DFT results

crystal & system & method & remark & E$_{B}$(Zn 2p3/2) − E$_{B}$(substrate Zn 2p3/2) [eV] \\
\hline
hydroxyl-covered wurtzite-type ZnO(0001) bearing 5.6 bridge-bonded OH groups per square nanometer & surface Zn atom (bonded to 3 O, and to Cl of the adsorbate; 1.4 Å below the adsorbate-free surface's top heavy atom; Zn-O 1.92 to 1.96 Å, Zn-adsorbate Cl 2.41 Å) beside intact adsorbed HfCl4, θ = 0.92 nm⁻² & PBEsol ΔSCF on r2SCAN+rVV10 geometries & its lab check passed, but had no case like this; the slab has an unscreened polarization field; the slab's own field lowers the top's lines by roughly 0.2 eV against the substrate's; a bond of the surface opens & 0.37 \\